1. V5Se2S2 (001) surface (C2/m), 12.9 Å thin film: hybrid DFT (HSE06) computed band gap 0.00 eV
2. Al3Pt2 (P-3m1): hybrid DFT (HSE06) computed band gap 0.00 eV
3. Rb2LiAlH6 (110) surface (Fm-3m), 5.6 Å thin film: hybrid DFT (HSE06) computed band gap 3.09 eV
4. Ta6PdPt (Pm-3): N12-SX computed band gap 0.00 eV